DFT results

Formula; Symmetry; Case; Theory; Remark; Result
the gas-phase dissociative ionization e⁻ + GeF4(NCMe) → GeF4⁺ + MeCN + 2 e⁻; -; NCMe: acetonitrile; ωB97M-V//ωB97X-D3(BJ); not checked against measurements; thermodynamic threshold energy at 0 K 15.02 eV
amorphous-phase InGaZnO₄; -; "Ga atom (bonded to 4 O; 3.46 Å from the defect) at an O vacancy holding one H (charge +1; as H on metal; the missing O was bonded to 1 Ga and 2 Zn; nearest metals Zn at 1.8 Å, Zn at 2.6 Å, Ga at 3.5 Å, Zn at 3.6 Å and Zn at 3.6 Å)"; DFT-r2SCAN; "not checked against measurements; a learned potential made the glass; includes a lasting rearrangement of the glass; without the cell's charged background, about 0.2 eV higher per unit of positive charge; with the core hole its sign may differ"; "Ga 1s binding energy shift without final-state effects, relative to the Ga average in the defect-free film -0.36 eV; defect-induced initial-state shift in the Ga 1s binding energy of the same atom -0.22 eV"
the gas-phase ligand exchange InCl3 + SiH3N(CH3)2 → In(N(CH3)2)Cl2 + SiH3Cl; -; -; collision-limit rate theory on PBE0-D3(BJ)//ωB97X-D3(BJ); "not checked against measurements; no saddle was found, and the real rate may be far lower; the pair may be trapped as a complex"; "upper bound on log10(k∞/cm³ molecule⁻¹ s⁻¹) at 100 °C -16.3; upper bound on log10(k∞/cm³ molecule⁻¹ s⁻¹) at 200 °C -15.0; upper bound on log10(k∞/cm³ molecule⁻¹ s⁻¹) at 300 °C -14.1; upper bound on log10(k∞/cm³ molecule⁻¹ s⁻¹) at 400 °C -13.5"
α-Co; -; titanium–vacancy pair (Ti_{Co}–Va_{Co}), at the lowest point of the migration energy curve; DFT-PBEsol; -; "m_loc (solute) -0.6 μ_B; change in total magnetic moment due to the defect -5.8 μ_B"
beta-Si3N4; P63/m; C on N's site next to interstitial O, charge +2, spin 1/2, on the N site with 3 Si at a mean 1.73 Å, about C1 symmetry, nucleus: Si with 3 N at 1.70 to 1.72 Å and 1 C at 1.85 Å, 1.85 Å from the atom with the most spin; DFT-HSE06; the isotropic part lacks core polarization; "²⁹Si isotropic hyperfine coupling constant 37.9 MHz; ²⁹Si anisotropic HFCC A_aniso (A∥ = A_iso + 2A_aniso) 2.34 MHz"
gaseous c-C6H12; -; name: cyclohexane; ωB97M-V without VV10//ωB97X-D3(BJ); -; "permanent electric dipole moment 0.00 D; mean static electronic polarisability 10.7 Å^3"
the Σ25 (430)[001] symmetric tilt grain boundary in fcc Au; -; -; RPBE; "the same calculation in r2SCAN missed its lab check; may depend on the cell's size"; specific grain boundary energy 0.244 J/m2
scandium-doped GaN, hexagonal BN-like polymorph with planarity enforced, 33.3% cation-site doping; -; epitaxially strained to the (0001) plane of the wurtzite phase at -2% biaxial strain, single Ga₃₂Sc₁₆N₄₈ SQS; DFT-PBEsol; not checked against measurements; energy above the wurtzite film 425.1 meV per formula unit